Simulation summary

Within PBEsol, Sn2Rh3Ir3 (R-3m) (m/n superlattice, m = 2, n = 2) is found to have an average volume per atom of 15.1 Å³ per atom.